Calculated properties

crystal, system, functional, remark, "removal energy (at the easiest site found, with any ligands taken from the surface) [eV]"
"amorphous Al₂O₃ with OH (rearranged, 1.8 HCl adsorbed per nm²)", "removal of one surface atom as H2O(g), surface unit cell of 1.11 nm²", HSE06//r2SCAN+rVV10, "not checked against measurements; a rebuilt layer, which a real surface needn't reach; an upper bound; one patch of a glass that a learned potential made", 0.77